First-principles data

Within DFT (r2SCAN), V in Ti is found to have a SFE change per unit solute content of -14.156 mJ/m² per at.%, a SF energy of the undoped metal of 349.498 mJ/m² and a misfit volume ΔV of -2.338 Å3.
Within DFT (r2SCAN), the Cu(Pd) solid solution is found to have a SFE change per unit solute content of 0.920 mJ/m² per at.%, a SF energy of the undoped metal of 51.074 mJ/m² and a misfit volume ΔV of 4.031 Å3.